DFT results

Q: What does r2SCAN give for Mo diffusing by the vacancy mechanism in Ni₂Si (dinickel silicide) in Pnma, #62 (on Ni's site, paired with a vacancy of Ni, axes b < a < c) (remark: not checked against measurements; activation energies built on it missed their lab check)?
A: The diffusion barrier along [010] is 1.86 eV, the upper-bound activation energy for migration in three dimensions is 2.39 eV and the highest transition-state energy among the impurity hops, referenced to the ground-state impurity–vacancy complex is 1.58 eV.

Task: estimate the optB86b-vdW on r²SCAN geometries result for Zn migration by the interstitial mechanism in Nb4N3 in I4/mmm (remark: not checked against measurements; a lower path may be missing).
Answer: barrier to migration parallel to the (001) plane 3.70 eV, upper-bound activation energy for migration in three dimensions 4.53 eV and solution energy at the highest saddle point, relative to bulk Zn 7.14 eV

Q: What does optB86b-vdW on r²SCAN geometries give for Zr diffusing by the vacancy mechanism in RhSi (rhodium silicide) in Pnma, #62 (on Rh's site, paired with a vacancy of Rh, axes b < a < c) (remark: not checked against measurements; an upper bound; activation energies built on it missed their lab check)?
A: The diffusion barrier along [010] is 2.58 eV, the upper limit of the migration energy within the (001) plane is 2.76 eV, the upper-bound activation energy for migration in three dimensions is 3.47 eV and the highest transition-state energy among the impurity hops, referenced to the ground-state impurity–vacancy complex is 1.06 eV.

Q: What does RPBE on r²SCAN geometries give for Li migration by the interstitial mechanism in Ta4N3 in I4/mmm (vacancy-ordered rock-salt structure) (remark: not checked against measurements)?
A: The barrier to migration parallel to the (001) plane is 1.56 eV, the Em (3D) is 2.37 eV and the solution energy at the highest saddle point, relative to bulk Li is 5.34 eV.

Task: estimate the PBEsol result for diffusion of the interstitial O along the (112)[1-10] symmetric tilt grain boundary in C11b WSi2 (remark: not checked against measurements; some host atoms leave their sites in the lowest form).
Answer: diffusion barrier along [11̄0] 1.05 eV, diffusion barrier along [111̄] 1.22 eV, migration barrier along the easiest direction, referenced to bulk 0.08 eV and migration barrier in the easiest direction minus the bulk's, plus the segregation energy -1.81 eV

Q: What does PBEsol on r²SCAN geometries give for Co diffusing by the vacancy mechanism in AlMo₃ in Pm3̄n, #223 (on Mo's site, paired with a vacancy of Mo) (remark: not checked against measurements; an upper bound; activation energies built on it missed their lab check)?
A: The diffusion barrier along [001] is 2.95 eV, the upper-bound activation energy for migration in three dimensions is 3.09 eV and the highest transition-state energy among the impurity hops, referenced to the ground-state impurity–vacancy complex is 2.30 eV.

Task: estimate the r2SCAN result for diffusion of Ti-site Ta via Ti vacancies in Ti₂CN in I4₁/amd, #141 (an ordered alloy) (remark: not checked against measurements; activation energies built on it missed their lab check).
Answer: diffusion barrier along [100] 4.93 eV, upper-bound activation energy for migration in three dimensions 5.61 eV and highest transition-state energy among the impurity hops, referenced to the ground-state impurity–vacancy complex 4.93 eV

Q: What does PBEsol on r²SCAN geometries give for In migration by the vacancy mechanism in MoP in P-6m2 (on P's site, paired with a vacancy of P) (remark: not checked against measurements; activation energies built on it missed their lab check)?
A: The barrier to migration parallel to the (001) plane is 1.95 eV, the upper-bound activation energy for migration in three dimensions is 4.63 eV and the highest transition-state energy among the impurity hops, referenced to the ground-state impurity–vacancy complex is 1.95 eV.